DFT results

Sr2Cu2GeSi (space group P4mm) by OFR2 → density of states within about 0.2 eV of the Fermi level 0.491 states/eV per atom
Sc2B2O4SeS (space group Cm) by DFT (r2SCAN) → formation energy -2.58 eV per atom
AuPb (space group P21/m) by DFT (PBEsol) → mean distance from the Pb site to its 6 nearest neighbours 3.027 Å
hexagonal MnCoGe, -3% strain applied along the [11-20] axis by SevenNet-0 (machine-learned potential) (remark: without LO-TO splitting) → highest zone-center phonon 277 cm⁻¹
SnGeSi (space group C2/m), ε_biax = -0.8% in the (100) plane by DFT (r2SCAN) → longest distance from Sn to its first shell of neighbours 2.812 Å, strain normal to the (100) plane 0.401 %
Ge2Ga2Se5 (space group R3m) by r2SCAN+rVV10 → density of states within about 0.2 eV of the Fermi level 0.138 states/eV per atom
RbLiTlSb (space group R3m) by hybrid DFT (HSE06) → computed smallest direct gap 1.258 eV
Ca2Co3Pt (space group R-3m) by hybrid DFT (HSE06) (remark: doubtful: the run may have ended in a false, metastable or unconverged electronic or spin state) → magnetic moment 0.87 μB per atom